Formula & Space group & System & Method & Result & experiment \\
\hline
GaB3P4 & P-43m, cubic & V_P^{0}, 32-site supercell & PBEsol0 & theoretical largest energy gap near the Fermi level 0.385 eV; theoretical ε(lowest unoccupied) − ε(highest occupied) 0.000 eV; total magnetic moment per cell 1 μ_B; largest atomic spin magnetic moment 0.118 μ_B & - \\
(001)-oriented ε-CoSi surface & - & 8.8 Å thick layer & DFT-PBEsol & WF 4.59 eV & CoSi (P213): work function 4.87 eV (polycrystal) \\
AuAlTe2 & R3m, rhombohedral & - & SevenNet-0 (machine-learned potential) & lowest Γ-point phonon frequency excluding acoustic modes (imaginary reported as negative) 33.89 cm^-1 & - \\
(100)-oriented W2Ni surface & I4/mmm, tetragonal & 8.0 Å thick layer & RPBE & WF 4.01 eV & - \\
(110)-oriented ZnTe surface & - & 13.1 Å thick layer & SevenNet-l3i5 (machine-learned potential) & specific surface energy 0.22 J/m2 & surface energy 0.56 J/m² ((110) face, fracture energy, fracture experiments) \\
Zr10Al6O & P-31m, trigonal & V_Zr^{0} (site 3 of 3), 34-site supercell & DFT-PBEsol & N(E) within ~0.4 eV of EF 0.908 states/eV per atom & - \\
GeSi3 & Pmn21, orthorhombic & with +1.5% equibiaxial strain applied parallel to (001) & hybrid DFT (HSE06) & theoretical largest energy gap near the Fermi level 0.910 eV; theoretical ε(lowest unoccupied) − ε(highest occupied) 0.910 eV & - \\
(111)-oriented L12 Fe3Ge surface & - & 8.4 Å thick layer & DFT (LDA) & magnetic moment 1.75 μB/atom & - \\
FeCo2 & - & (001) film, about 8 Å thick ({0001} on the underlying hexagonal axes) & DFT-PBEsol & lattice constant a 2.444 Å; length of lattice vector b 12.88 Å; average distance from each atom to its closest neighbor 2.404 Å; thickness between the outermost atoms 6.309 Å & - \\
sinoite (Si2N2O) & - & (010) face, 8.2 Å thick layer & DFT-PBEsol & ionization potential 6.33 eV & - \\
CdZnSeTe & Cm, monoclinic & Zn_Cd^{0}, biaxially strained by +2.25% in the (11-20) plane (ordered-cell indices), supercell of 32 atoms & PBE0@PBE & theoretical largest energy gap near the Fermi level 1.758 eV; theoretical ε(lowest unoccupied) − ε(highest occupied) 1.758 eV & - \\
(110)-oriented HP3-SiS2 surface & - & 7.6 Å thick layer & DFT-PBEsol & ionization potential 6.70 eV & - \\